| compound | symmetry | system | functional | ΔE vs. the undeformed cell [meV atom⁻¹] | mean in-plane stress σ∥ (positive = tensile) [GPa] |
|---|---|---|---|---|---|
| BeNaAs | P6_3/mmc, hexagonal | -2% biaxial strain parallel to (10-10) | r2SCAN meta-GGA | 5.639 | -2.515 |
| Ag3RhLa4 | Pmm2, orthorhombic | -1.5% biaxial strain parallel to (100) | PET-OMat-S (machine-learned potential) | 2.036 | -0.788 |